Calculated properties

DFT-HSE06 gives Rb2Zn5Sb4 (space group Cmcm) a computed band gap of 0.19 eV.

DFT-HSE06 predicts that monoclinic RhPbLi4O6 (space group C2) has a computed band gap of 1.51 eV.

r²SCAN+rVV10 gives monoclinic C13H12ClNO (space group P21) a computed band gap of 2.16 eV.

DFT-HSE06 predicts that monoclinic MnSrNa2Br8 (space group P2/m) has a computed band gap of 0.62 eV.